Computed values

[r2SCAN+rVV10] monoclinic MoO2(100) on top of orthorhombic Li2PdO2(001): shortest distance across = 1.82 Å, interface dipole = 1.44 eV
[r2SCAN+rVV10] cubic MgAg(100) on top of monoclinic Ag2SiS3(001): shortest distance across = 2.76 Å, interface dipole = -0.323 eV
[r2SCAN+rVV10] cubic Li2O(111) on top of cubic ZnAl2O4(111): shortest distance across = 1.71 Å
[r2SCAN+rVV10] rhombohedral LaAlO3(01-12) on top of cubic PbTiO3(100): shortest distance across = 1.77 Å
[r2SCAN+rVV10] cubic Nb(110) on top of orthorhombic Si2N2O(110), coincidence cell 2: shortest distance across = 2.09 Å, interface dipole = 0.0699 eV
[r2SCAN+rVV10] cubic SrTl(110) on top of monoclinic SrNb2O6(010): shortest distance across = 2.47 Å, interface dipole = -0.381 eV
[r2SCAN+rVV10] Pm-3m PbTiO3(100) on I-4 Cu2ZnSnS4(100): shortest distance across = 2.68 Å
[r2SCAN+rVV10] monoclinic NbAs2(20-1) on top of tetragonal MgGeAs2(110): shortest distance across = 2.50 Å, interface dipole = 0.477 eV
[r2SCAN+rVV10] Pm-3m Pd3Sn(100) on Pmna PdP2O6(010), fit 2: shortest distance across = 2.30 Å
[r2SCAN+rVV10] cubic YSb(100) on top of cubic PbS(100): shortest distance across = 2.77 Å, interface dipole = 0.603 eV
[r2SCAN+rVV10] hexagonal Tm(0001) on top of orthorhombic Ca3SiO(110): shortest distance across = 2.87 Å, interface dipole = 0.371 eV
[r2SCAN+rVV10] Im-3m Na(110) on F-43m BAs(110): shortest distance across = 2.66 Å, interface dipole = -1.79 eV
[r2SCAN+rVV10] cubic Pt(100) on top of cubic BaSnO3(100): shortest distance across = 2.10 Å, interface dipole = 0.930 eV
[r2SCAN+rVV10] monoclinic MnPS3(001) on top of cubic C(100): shortest distance across = 3.24 Å
[r2SCAN+rVV10] cubic TiC(100) on top of tetragonal AgAlSe2(101): shortest distance across = 2.04 Å, interface dipole = -1.17 eV
[r2SCAN+rVV10] hexagonal AuSn(0001) on top of orthorhombic Au2O3(110): shortest distance across = 1.97 Å
[r2SCAN+rVV10] P-6m2 MoP(10-10) on P42/mnm FeGa3(001): shortest distance across = 2.08 Å, interface dipole = 1.35 eV
[r2SCAN+rVV10] P6/mmm YbSi2(11-20) on P-3m1 Mg3Sb2(10-11): shortest distance across = 2.68 Å, interface dipole = 0.265 eV
[r2SCAN+rVV10] tetragonal TiAl(110) on top of InSe(0001) (P63/mmc): shortest distance across = 2.55 Å, interface dipole = -0.911 eV
[r2SCAN+rVV10] cubic LaSb(100) on top of tetragonal Y2Ge2O7(001): shortest distance across = 2.35 Å
[r2SCAN+rVV10] P42/mnm TaO2(100) on C2/c Y2MoO6(110): shortest distance across = 1.86 Å, interface dipole = -1.01 eV
[r2SCAN+rVV10] cubic Ta(110) on top of cubic In2O3(110): shortest distance across = 1.96 Å, interface dipole = 0.994 eV
[r2SCAN+rVV10] cubic RuAl(100) on top of tetragonal CaO2(001): shortest distance across = 1.72 Å, interface dipole = -1.97 eV
[r2SCAN+rVV10] cubic ZrIr3(111) on top of cubic Mg2Sn(111): shortest distance across = 2.62 Å, interface dipole = 1.77 eV